First-principles data

Q: What does HSE06 hybrid DFT give for 1T-platinum ditelluride?
A: The D(E) averaged from about 0.2 eV below to about 0.2 eV above EF is 0.312 states/eV per atom and the average electron speed at the Fermi level is 5.389 10⁵ m/s.